Computed values

r2SCAN gives Zr3SnO8 (P2) an enthalpy of formation of -3.23 eV/atom. r2SCAN gives HfSi2 (Fddd, #70) an enthalpy of formation of -0.48 eV/atom.